Calculated properties

Task: estimate the optB86b-vdW result for a parallel bilayer of CdI2-type ZnBr2 midway between AbC AbC and AbC BcA stacking (atomic planes listed from the bottom, A/B/C for anions and a/b/c for cations) (remark: not checked against measurements; sensitive to the choice of valence shells).
Answer: energy relative to AbC AbC stacking 12.60 meV per unit cell and interlayer spacing between the facing atomic planes 3.352 Å

Task: estimate the hybrid DFT (HSE06) result for tellurium-for-sulfur substitution paired with a neighbouring sulfur vacancy within the same sulfur sublayer of free-standing 1L 2H-WS₂ (remark: not checked against measurements).
Answer: formation energy when neutral (from solid Te and α-S) 4.27 eV

Task: estimate the r²SCAN+rVV10 result for AlN:Ca,Ti (16.7 and 16.7 cat%, respectively), layered hexagonal structure with the layers fixed flat (epitaxially strained to the (0001) plane of the wurtzite phase at -2% biaxial strain, single Al₃₂Ca₈Ti₈N₄₈ SQS).
Answer: mean Bader charge of Al 2.51 e, mean Bader charge of Ca 1.36 e, mean Bader charge of Ti 2.02 e and mean Bader charge of N -2.23 e

Q: What does DFT (r2SCAN) give for a free-standing 2 nm thick (0001) film of Cu2Al3 (space group P-3m1) (20 atomic layers, both faces Al-terminated and cut 0.95 Å above the next Cu layer, 300 K, current along [11-20], by projection on atomic spheres) (remark: magnetic here, unlike the bulk, perhaps spuriously; another spin state competes)?
A: The share of the ballistic conductance (layer 1 from the top, Al) is 5.7 %, the share of the ballistic conductance (layer 2 from the top, Cu) is 9.2 %, the share of the ballistic conductance (layer 3 from the top, Al) is 2.6 %, the share of the ballistic conductance (layer 4 from the top, Cu) is 8.1 %, the share of the ballistic conductance (layer 5 from the top, Al) is 3.1 % and the share of the ballistic conductance (layer 6 from the top, Al) is 2.5 %.

Task: estimate the DFT (r2SCAN) result for Sb migration by the interstitial mechanism in Ti2N (space group P42/mnm).
Answer: magnetic moment of Sb (in the lowest state) 0 μB, relaxation volume (in the lowest state) 21.7 Å³, shortest Sb-Ti distance (in the lowest state) 2.38 Å and shortest Sb-N distance (in the lowest state) 2.81 Å

Q: What does DFT (r2SCAN) give for a Zn atom (neighbours O at 1.84, 1.85 and 1.96 Å; nearest metal Zn at 2.96 Å; 2.01 Å from the defect) at an O vacancy (charge +2; the missing O was bonded to 1 Ga and 3 Zn; nearest metals Zn at 2.0 Å, Zn at 2.0 Å, Ga at 2.2 Å, Zn at 2.8 Å and Ga at 3.0 Å) in In-Ga-Zn oxide (amorphous, 1:3:6 metal atomic ratio) (remark: not checked against measurements; a learned potential made the glass; includes a lasting rearrangement of the glass; without the cell's charged background, about 0.2 eV higher per unit of positive charge; with the core hole its sign may differ)?
A: The initial-state Zn 1s binding-energy shift (relative to its element's mean in the defect-free film) is 1.20 eV and the initial-state Zn 1s binding-energy shift (relative to the same atom without the defect) is 0.85 eV.

Q: What does RPBE on r²SCAN geometries give for Mg on Zr's site in amorphous Zr41Si11N48 (mean over sites) (remark: not checked against measurements; a learned potential made the glass)?
A: The substitution energy (against bulk Mg and bulk Zr) is 1.44 eV.

Task: estimate the r²SCAN+rVV10 result for the ligand transfer F* + SiBr4 → Br* + SiFBr3, which hands Br to a top Mg atom (originally bonded to 5 F) on MgF₂ surface with (110) orientation (1.58 nm² supercell) (remark: not checked against measurements; the ligand ends on another atom).
Answer: reaction energy (from the separated reactants to the separated products) -0.16 eV and desorption energy of the gaseous product 0.46 eV

Q: What does ωB97M-V//r²SCAN+rVV10 give for EtOH adsorbed on α-cristobalite SiO2(101) with 4.9 Si-H per nm² (non-dissociative adsorption, θ = 0.61 nm⁻²) (remark: not checked against measurements)?
A: The adsorption energy (negative if bound) is -0.38 eV.

Task: estimate the DFT (r2SCAN) result for an O atom (bonded to 2 In, 1 Ga and 1 Zn; 3.97 Å from the defect) at interstitial H (charge -1; as a hydroxyl; nearest metals Zn at 2.4 Å, In at 2.7 Å, In at 2.8 Å, In at 2.8 Å and Ga at 3.4 Å) in In-Ga-Zn oxide (amorphous, 4:2:3 metal atomic ratio) (remark: not checked against measurements; a learned potential made the glass; it may ionize in a larger cell; metals trap two of the electrons, and in HSE06 such forms are almost never as stable as charge +1; includes a lasting rearrangement of the glass; without the cell's charged background, about 0.2 eV higher per unit of positive charge; with the core hole its sign may differ).
Answer: initial-state O 1s binding-energy shift (relative to its element's mean in the defect-free film) 0.18 eV and initial-state O 1s binding-energy shift (relative to the same atom without the defect) -0.01 eV

Q: What does r²SCAN molecular dynamics give for one impact of a neutral 25 eV Kr atom on GaN(0001) with three Cl for every four top Ga atoms (projectile launched perpendicular to the surface, aimed to miss chlorine at height 1.8 Å by 1.42 Å and gallium at depth 0.1 Å by 0.16 Å, 0 K substrate, negative depths lie above the highest host atom) (remark: one trajectory, not a mean)?
A: The kinetic energy of the slab (at 1.3 fs) is 0.00 eV, the kinetic energy of the slab (at 9.8 fs) is 0.00 eV, the kinetic energy of the slab (at 18.4 fs) is 0.02 eV, the kinetic energy of the slab (at 27.1 fs) is 0.44 eV, the kinetic energy of the slab (at 38.2 fs) is 4.08 eV and the kinetic energy of the slab (at 51.4 fs) is 5.83 eV.

Q: What does hybrid DFT (HSE06) give for an aluminum-on-zirconium substitution adjacent to an aluminum-on-zirconium substitution in hafnium zirconate (space group Pc, No. 7) (polar orthorhombic phase, Hf and Zr in alternate (001) planes, charge -1, spin 1/2, about C1 symmetry, nucleus: Hf with 7 O at 2.03 to 2.32 Å, 2.21 Å from the atom with the most spin) (remark: this charge is never the stable one; the isotropic part lacks core polarization)?
A: The principal ¹⁷⁷Hf hyperfine value (smallest in size) is -11.0 MHz, the principal ¹⁷⁷Hf hyperfine value (middle in size) is -11.6 MHz and the principal ¹⁷⁷Hf hyperfine value (largest in size) is -12.5 MHz.

Task: estimate the r²SCAN-D4//ωB97X-D3(BJ) result for the product complex of the gas-phase ligand exchange Rh(hfac)(CO)2 + SiH2I2 → RhI(CO)2 + SiH2IOC(CF3)(CHC(CF3)(O)) (singlet; hfac: hexafluoroacetylacetonate) (remark: not checked against measurements).
Answer: enthalpy at 298 K relative to the separated reactants -32.2 kJ/mol

Q: What does PW6B95-D3(BJ)//ωB97X-D3(BJ) give for the reactant complex of the gas-phase protolysis WOCl₄ + HN(CH₃)₂ → WO(N(CH₃)₂)Cl₃ + HCl (S = 0) (remark: not checked against measurements)?
A: The enthalpy at 298 K relative to the separated reactants is -102.1 kJ/mol.

Q: What does r²SCAN+rVV10 on r²SCAN geometries give for an extra Mo atom in amorphous ZrSiO4 (charge +5, Fermi level at mid-gap, mean over cells' lowest sites) (remark: not checked against measurements; a learned potential made the glass)?
A: The solution energy (against bulk Mo) is 1.89 eV and the solution energy (against a free Mo atom) is -4.09 eV.

Q: What does DFT (r2SCAN) give for an O atom (bonded to 2 In and 2 Zn; 3.66 Å from the defect) at an O vacancy with one H 2.3 Å away (charge -1; as H on metal; the missing O was bonded to 1 In and 3 Zn; the metals nearest to the vacant site are In at 1.9 Å, Zn at 2.0 Å, Zn at 2.2 Å, Zn at 2.2 Å and In at 3.0 Å) in amorphous In-Zn oxide (In:Zn = 1:1) (remark: such values missed their lab check; a learned potential made the glass; it may ionize in a larger cell; metals trap two of the electrons, and in HSE06 such forms are almost never as stable as charge +1)?
A: The quadrupole coupling C_Q of ¹⁷O is 2.26 MHz and the field-gradient asymmetry η is 0.64.

Q: What does hybrid DFT (HSE06) give for a lanthanum-on-hafnium substitution in o-hafnium dioxide (space group Pca2₁, No. 29) (charge +2, spin 3/2, about C1 symmetry, nucleus: La with 8 O at 2.28 to 2.95 Å, part of the defect, 4.67 Å from the atom with the most spin) (remark: a lower, rearranged state exists; the ground state is unsure; the defect's images may have set the spin's place; the electron may be partly the host's own)?
A: The net spin on the atom (in its Voronoi cell) is 0.043 electrons, the net s spin on the atom (in its PAW sphere) is 0.005 electrons, the net p spin on the atom (in its PAW sphere) is 0.028 electrons, the net d spin on the atom (in its PAW sphere) is 0.006 electrons and the net f spin on the atom (in its PAW sphere) is 0.007 electrons.

Q: What does rev-vdW-DF2 give for the transition state for diffusion of O into the Si-terminated hexagonal MoSi2(10-11) surface (O at 1.4 at./nm², between its strongest binding sites on the surface and within 2.15 Å below it) (remark: the saddle leads to a state with a displaced host atom)?
A: The height of O above the clean surface's top atoms is -0.61 Å, the distance from O to the nearest Si is 1.76 Å and the Bader charge of O is -1.46 e.

Task: estimate the HSE06 on r²SCAN geometries result for Mn-doped 4H-SiC (P6₃mc, 1.3×10²¹ cm⁻³, 2.78% of Si sites substituted) (periodic supercell, dopant charge state q = 0, k site next to 4 C, undoped r2SCAN cell parameters, site point group 3m, SOC not included) (remark: not checked against measurements; another form is close in energy, and other methods may prefer it).
Answer: magnetic moment per dopant 3 μB, magnetic moment on Mn 3.32 μB and magnetic moment on Mn's neighbors -0.41 μB

Q: What does binary-encounter-Bethe (BEB) theory on G0W0 levels//ωB97X-D3(BJ) give for gaseous V(SH)4 (name: tetrakis(sulfanyl)vanadium) (remark: not checked against measurements)?
A: The total electron-impact ionization cross section at 70 eV is 20.8 Å², the total electron-impact ionization cross section at 100 eV is 19.6 Å², the total electron-impact ionization cross section at 200 eV is 15.0 Å², the total electron-impact ionization cross section at 500 eV is 8.54 Å² and the total electron-impact ionization cross section at 1000 eV is 5.12 Å².

Q: What does DD-PBE0 on HSE06 geometries give for a lithium-on-aluminum substitution adjacent to a nitrogen vacancy in aluminium nitride (charge +2, spin 1/2, about Cs symmetry, nucleus: Al with 4 N at 1.86 to 1.90 Å, 1.9 Å from the atom with the most spin, mean of 2 alike)?
A: The quadrupole coupling eQVzz/h of ²⁷Al is 5.30 MHz and the net spin on the atom (in its Voronoi cell) is -0.004 electrons.

Task: estimate the HSE06 on r²SCAN geometries result for CdTe (space group F-43m) doped with 9.0×10²⁰ cm⁻³ Sb occupying 6.25% of the Te sublattice (without spin-orbit coupling, r2SCAN+rVV10 cell size and shape kept as before doping, periodically spaced neutral dopants) (remark: this method missed its lab check; the mass is rough, as the band is strongly mixed).
Answer: optical effective mass of the holes 0.590 m_e and unscreened plasma energy 1.45 eV

Q: What does r²SCAN molecular dynamics give for the recoil ejection of TiO from the surface of initially bare TiN(100), then modified (N replaced by O: 11.2 per nm²) (kick along the outward normal to the group TiO as a whole with ligands that it shared with its neighbours, which has 4 Ti-O and 3 O-Ti bonds to the surface and whose Ti lies 0.88 Å below the highest atom, 0.71 nm² cell at 0 K) (remark: not checked against measurements)?
A: The outward kinetic energy left to the Ti once it has escaped (estimated after a recoil of 7.328 eV) is 0.16 eV, the outward kinetic energy left to the Ti once it has escaped (estimated after a recoil of 7.731 eV) is 0.24 eV and the outward kinetic energy left to the TiO once it has escaped (estimated after a recoil of 12.8 eV) is 5.26 eV.

Q: What does harmonic transition-state theory on RPBE//rev-vdW-DF2 give for Si₂H₆* + Cl* → SiH₃SiH₂* + HCl* on Mo₃Si(110) (Si termination, precovered with 8.9 Cl per nm²) (supercell area of 1.35 nm²) (remark: an adsorbed state may be short-lived; the layer rearranges into a higher form than its reference, and a lower one may exist; the barrier may be too high, as the path starts above the reactants' lowest state; the surface itself rearranges)?
A: The log10 of the forward rate constant in s⁻¹ (200 °C, per site at unit coverages) is -16.4, the log10 of the forward rate constant in s⁻¹ (300 °C, per site at unit coverages) is -11.7 and the log10 of the forward rate constant in s⁻¹ (400 °C, per site at unit coverages) is -8.4.